{"compound": "ordered Ga0.8Al0.2Sb", "space_group": "#82", "method": "r²SCAN+D3(BJ)", "remark": "doubtful: it includes the strain energy of another functional's geometry", "formation energy from the elements [eV/atom]": -0.21}
{"compound": "ordered In0.25Ga0.75Se", "space_group": "#156", "method": "r²SCAN+D3(BJ)", "formation energy from the elements [eV/atom]": -0.66}
{"compound": "Na2IrO3", "space_group": "C2/m", "method": "MACE-MPA-0 (machine-learned potential)", "formation energy from the elements [eV/atom]": -1.34}
{"compound": "β-NiAs2", "method": "PET-OMat-S (machine-learned potential)", "formation energy from the elements [eV/atom]": -0.26}
{"compound": "TaPtSe4", "space_group": "#10", "method": "r²SCAN+rVV10", "remark": "doubtful: it includes the strain energy of another functional's geometry", "formation energy from the elements [eV/atom]": -0.55}
{"compound": "CsCdI3", "space_group": "#221", "method": "r²SCAN", "formation energy from the elements [eV/atom]": -1.27}
{"compound": "DyNi3Ga2", "space_group": "P-62m", "method": "GGA-PBE", "formation energy from the elements [eV/atom]": -0.56}
{"compound": "CdPbSe2", "space_group": "R-3m", "method": "r²SCAN", "remark": "doubtful: it includes the strain energy of another functional's geometry", "formation energy from the elements [eV/atom]": -0.65}
{"compound": "cubic ZrC", "method": "PET-MAD-S 1.6 (machine-learned potential)", "formation energy from the elements [eV/atom]": -1.05, "observed": "formation enthalpy = -48.5 kcal/mol (298 K)"}
{"compound": "ordered Si0.5Ge0.5", "space_group": "#119", "method": "r²SCAN", "remark": "doubtful: it includes the strain energy of another functional's geometry", "formation energy from the elements [eV/atom]": 0.44}
{"compound": "AuBiF4", "space_group": "Cmmm", "method": "revTPSS", "remark": "doubtful: it includes the strain energy of another functional's geometry", "formation energy from the elements [eV/atom]": -1.49}
{"compound": "SnSi2O6", "space_group": "#21", "method": "SevenNet-l3i5 (machine-learned potential)", "formation energy from the elements [eV/atom]": -2.27}